Simulation summary

Q: What does r2SCAN+rVV10 give for a loss peak (mostly the O-H stretch of OH bonded to Si; the higher in wavenumber of 2 such) in the infrared difference spectrum (after less before, reacting groups only, field normal to the surface, 20 cm-1 line width) of the step O-H* + SiH2I2 → O-SiH2I* + HI on amorphous SiO2 slab bearing 4.1 OH per square nanometer of surface (simulation cell of 1.5 nm²) (remark: not checked against measurements; one small patch, and a learned potential made the glass; the product may have lower forms)?
A: The magnitude of the negative IR difference peak per cell, as the intensity of one line of equal height is 60 km/mol.